Within r²SCAN, against HSE06's band edges, the H_{i} defect in tetragonal NaGaGeO4 [I-4, No. 82] is found to have a donor depth below E_c of 1.19 eV, an energy separation between the deepest defect level and the nearest band edge of 1.19 eV and a ΔE_form(H_i, q = +1, E_F = E_VBM) for a H2 gas reservoir of -2.42 eV.